At the HISS level, an O vacancy with added H near the interface of HfO$_2$/SiO$_2$ on Si(001) (model 2) (0.8 Å into the amorphous SiO$_2$ from interface 1, the upper (001) face of silicon against SiO$_2$) (remark: one site in one model; a metastable level in HSE06; the passivant doesn't stay bonded at the defect; includes a wider rearrangement of the stack; the same calculation in HSE06 missed its lab check) shows a transition level above valence band of Si (+1/0) of 1.00 eV.